Computed values

| Formula | System | Method | Magnetic moment of the Mn solute [μ_B] |
|---|---|---|---|
| Mn substituting for Al at the Σ5 (210)[001] symmetric tilt grain boundary in CsCl-type RuAl | 2.51 solute atoms per nm² | DFT (PBEsol) | 2.56 |